First-principles data

Fe5Co3Pd2 (space group No. 123), (101)-oriented surface, 10.8 Å film by DFT (PBEsol) → net spin moment 2.02 μB/atom